Calculated properties

According to r2SCAN+rVV10, interstitial O near the interface of amorphous Al2O3 on monolayer MoS2 (2.1 Å into the amorphous Al2O3 from interface 1, bonded to 1 Al + 1 O at charge +2, bonded to 2 Al + 1 H at charge -2) (remark: one site in one model; one charge is only metastable; the glass itself may hold the carrier; its depth differs with its charge; the same calculation in HSE06 missed its lab check) has a (+1/0) charge transition level above the VBM of monolayer MoS2 of -0.45 eV.
According to HISS, an S vacancy with added H near the interface of amorphous HfO2 on monolayer MoS2 (at a depth of 1.5 Å in single-layer MoS2 from interface 1) (remark: one site in one model; the passivant doesn't stay bonded at the defect; its depth differs with its charge; a broken-symmetry spin state; the same calculation in HSE06 missed its lab check) has a (+1/0) charge transition level above the VBM of monolayer MoS2 of 1.03 eV.